Simulation summary

transition-state theory on rev-vdW-DF2//r²SCAN+rVV10 run on clean Ru(0001) surface, reaction CoCp(CO)2 → Co(C5H5)(CO)* + CO* (CoCp(CO)2 = dicarbonyl(cyclopentadienyl)cobalt) at a full inhibitor layer of butanethiol (bound by BuSH → C4H9S* + ½ H2; 5.7 per nm²), 10 Pa gas pressure, 1.57 nm² cell (remark: not checked against measurements; a spectator ligand has slipped on or left its metal; the inhibitors move aside, over an unknown barrier; the top may be a constrained point on the way into the layer; with estimated vibrations) finished: log10(k/s⁻¹) from the adsorbed state at 250 °C = -14.9